At the r2SCANh level, BaBi2O6 in P-31m, trigonal shows a magnetic moment of 0.0 μB per atom.
At the r2SCAN+rVV10 level, K2TcF6 in P-3m1 shows a magnetic moment of 0.0 μB per atom.